First-principles data

Formula, Space group, Case, Functional, Remark, Result
HfTa2SiC3, "R3m, rhombohedral", -, r2SCAN meta-GGA, -, density of states N(E) averaged over approximately EF ± 0.2 eV 0.304 states/eV per atom
Mn8Sn, "I4/mmm, tetragonal", -1% [001] uniaxial strain, r2SCAN meta-GGA, -, "density of states N(E) averaged over approximately EF ± 0.2 eV 0.999 states/eV per atom; strain energy per atom 0.682 meV per atom; uniaxial stress (+ tensile, − compressive) -1.754 GPa"
SrCaMg2Zn2Ge4, "C222, orthorhombic", -2% [001] uniaxial strain, r2SCAN meta-GGA, doubtful, density of states N(E) averaged over approximately EF ± 0.2 eV 0.266 states/eV per atom
Au2SnBi, Pmmn, -, r2SCAN meta-GGA, "doubtful: the average over energy may be far from the value at the Fermi level itself, and can even change the other way", density of states N(E) averaged over approximately EF ± 0.2 eV 0.420 states/eV per atom
Mn2Al3Ga3, C222, "+2.4% biaxial strain in the (001) plane, other dimensions held", r2SCAN meta-GGA, -, density of states N(E) averaged over approximately EF ± 0.2 eV 0.406 states/eV per atom; near-EF spin polarization 6.62 %; maximum spin magnetic moment on a single atom 2.959 μ_B
TiMoReTe6, "P3m1, trigonal", -, HSE06 hybrid DFT, doubtful, density of states N(E) averaged over approximately EF ± 0.2 eV 0.237 states/eV per atom
CuInSn2O6, "R3, rhombohedral", +2% [11-20] uniaxial strain, DFT (PBEsol), "doubtful: the average over energy may be far from the value at the Fermi level itself, and can even change the other way", density of states N(E) averaged over approximately EF ± 0.2 eV 0.666 states/eV per atom
BaPt2As, "I-42d, tetragonal", -, BEEF-vdW, -, density of states N(E) averaged over approximately EF ± 0.2 eV 0.306 states/eV per atom